DFT results

1. BaPd2Te2 (I4/mmm): DFT-PBE net spin moment 0.0 Bohr magnetons per atom
2. Ba15SrTi16O48 (Imm2): r2SCAN+rVV10 net spin moment 0.0 Bohr magnetons per atom
3. Sr3Ca2SnS6 (P1): DFT-r2SCAN net spin moment 0.0 Bohr magnetons per atom
4. cesium germanium iodide (Amm2): r2SCAN+rVV10 net spin moment 0.0 Bohr magnetons per atom
5. Y2ScB2N3 (Cmmm): DFT-r2SCAN net spin moment 0.0 Bohr magnetons per atom
6. Re2OsSi2 (I4/mmm): DFT-PBEsol net spin moment 0.0 Bohr magnetons per atom
7. ZnAl2P4 (P21/c): DFT-r2SCAN net spin moment 0.0 Bohr magnetons per atom
8. SiIBr (Pnma): r2SCAN+D4 net spin moment 0.0 Bohr magnetons per atom